Computed values

## CH3C(CH)NH2* on Al/Cu-terminated θ-CuAl2(101)
r2SCAN+rVV10//rev-vdW-DF2 results
remark: the same calculation in rev-vdW-DF2 missed its lab check
ΔE_form with CH4, NH3 and H2 gases as the energy reference: 2.68 eV

## α-quartz SiO2(10-10) with 7.6 vicinal silanols per nm², etch step (*O)3Si(OH) + H2O(g) → (*O)2Si(OH)2 + *OH (H2O breaking the Si-O back bond), 1.31 nm² surface cell
rev-vdW-DF2//r2SCAN+rVV10 results
remark: not checked against measurements
pre-reaction adsorption energy (negative = favorable): -0.61 eV
product energy relative to the separated reactants: 0.13 eV
product energy relative to the separated reactants at the best site found: -0.05 eV

## clean Ru(0001), band of the symmetric Ru-F stretch of F bonded to three Ru (2 modes per cell) at the reacting site after the step WF5* → WF4* + F* (earlier: WF6 dissociates at its bond to F), cell area 1.0 nm²
r2SCAN+rVV10 results
remark: such values missed their lab check in r2SCAN+rVV10; the product may have lower forms
intensity-weighted band centre (harmonic): 383 1/cm

## monoclinic HfO2, W_Hf-Si_Hf associate, charge 0, C1 symmetry, local vibrational mode: the 2nd highest of 2, mainly a stretch of O-Si
RPBE at r2SCAN's lattice results
remark: its lab check passed, but had no case like this; may lie within the host's longitudinal optical band
harm. freq.: 819 1/cm

## amorphous indium gallium oxide with an atomic In:Ga ratio of 2:1, O atom (bonded to 4 In at 2.06 to 2.36 Å), pristine, quenched model 4
LAK on r2SCAN geometries results
remark: such values missed their lab check; a learned potential made the glass
nuclear quadrupole coupling constant C_Q of ¹⁷O: 1.32 MHz

## H loss from cyclo[CCHCH(O)CHCH]* to the surface, giving cyclo[CCCHCH(O)CH]* + H*, on Rh(100)
harmonic transition-state theory on rev-vdW-DF2 results
remark: this method missed its lab check on barriers
log10(k_f/s⁻¹) at 200 °C: 8.1
log10(k_f/s⁻¹) at 300 °C: 9.1
log10(k_f/s⁻¹) at 400 °C: 9.7
log10 of the reverse rate constant in s⁻¹ at 300 °C, per site at unit coverages: 8.9

## H2O2 + GeH(GeH3)(SiH3)2 → H2O + Ge(OH)(GeH3)(SiH3)2 (in water), solutes in molecular (undissociated) form, 1 M in pure water, implicit solvation only
PBE0-D3(BJ)/SMD//B3LYP-D4 results
remark: checked against only a few measurements
ΔG of reaction (25 °C): -339.3 kJ mol⁻¹

## aqueous-phase intermediate in acid hydrolysis of the In-As bond of cluster In(OH)2(H2O)-AsH2 (InAs model) with H3O⁺, 2 further explicit waters, etchant at 1 mol/L, hydrolysis; at this point: with the bond whole and no new group other than water on the metal
B3LYP-D4/C-PCM results
distance between the central In and the leaving As: 2.639 Å

## amorphous hydrogenated silicon with 10 at.% hydrogen content (simulated as H12Si108), reaction Si-Si + H2S → Si-SH + H-Si of one molecule with one Si-Si bond, scission of a representative 2.41 Å Si–Si bond, attacked end attached to 4 Si, leaving end to 4 Si at 90°, 107° and 118° relative to the scissile bond
r2SCAN+rVV10 results
remark: this method missed its lab check on reaction energies; a learned potential made the glass; some cells of the glass have a lower form
free energy change of the reaction at 25 °C with every gaseous species at 1 bar: 0.22 eV
free energy change of the reaction at 400 °C with every gaseous species at 1 bar: 0.84 eV
free energy change of the reaction at 900 °C with every gaseous species at 1 bar: 1.62 eV

## HfF4(100), reaction Hf(OH)* + F* + H2O(g) → Hf(OH)2* + HF(g) at a top Hf atom (originally bonded to 6 F), 1.52 nm² surface cell
HSE06-D3(BJ)//r2SCAN+rVV10 results
remark: not checked against measurements
energy of reaction for ligand uptake: 0.25 eV

## ordered Hf0.5Zr0.5O2 (space group Pc), H_i-Y_Hf associate, chemically ordered alloy, most stable configuration at every charge state
r2SCAN results
remark: not checked against measurements
relaxation volume in charge state -2 with the Fermi level at the valence band maximum: 9.9 Å³
relaxation volume for q = -2, E_F at the CBM: 5.7 Å³
formation energy shift per percent of tensile biaxial (001) strain, q = -2, at E_F = E_V: -88 meV/%
linear coefficient of E_f(ε) for uniaxial stress in the [100] direction, ε > 0 in tension, charge state -2, ε_F at the VBM: 23 meV/%

## gas-phase dissociation Y(NH2)(NMe2)2 → Y(NH2)(NMe2) + NMe2
CCSD(T)//ωB97X-D3(BJ) results
remark: not checked against measurements
bond strength (BDE, 0 K): 3.64 eV

## hexagonal La2O3 (space group P-3m1), interstitial H next to interstitial O, charge +1, at a 6-fold site of O, C1 symmetry
r2SCAN results
H–O bond length at the defect: 0.972 Å
H···A distance (A = nearest acceptor faced by the defect H, here O): 2.053 Å
O–O bond length at the defect: 1.460 Å
total magnetic moment (spin contribution): 0 μB

## β-Ga2O3, point defect Re_Ga, at the Ga site with 6 O neighbors (average distance 2.00 Å), spin moment 0 μB in the +4 charge state and 1 μB in the +3 charge state, with the +4 charge state in a metastable structure
DD-r2SCAN results
remark: such values missed their lab check
vertical emission energy for radiative electron capture at charge state +4: 3.39 eV

## scission of the boron–oxygen bond of BF2-OSi(OH)3, a cluster model of borosilicate glass, by HF plus H3PO4 in water, associative mechanism, 3 additional explicit waters, preformed etchant complex at 1 mol/L
ωB97M-V/SMD//B3LYP-D4 results
remark: this method missed its lab check; the change with temperature is unreliable; rough, as its top isn't a saddle
Gibbs free energy of activation ΔG‡ at 80 °C for the greatest climb from the reactants or any previously reached minimum: 79.7 kJ mol⁻¹
lg(k/s⁻¹) per bond from Eyring theory at 80 °C and c(preassociated etchant) = 1 mol/L: 1.1
Gibbs free energy of activation ΔG‡ at 160 °C for the greatest climb from the reactants or any previously reached minimum: 76.9 kJ mol⁻¹
lg(k/s⁻¹) per bond from Eyring theory at 160 °C and c(preassociated etchant) = 1 mol/L: 3.7

## Ge (space group Fd-3m), (100) surface, 19.9 Å slab, cut between atomic planes 1.42 Å apart, reconstructed in a cell of 8.03 × 8.03 Å, for the outermost Ge atom
r2SCAN results
partial charge from Bader analysis: 0.10 e
minimum Ge-Ge distance: 2.534 Å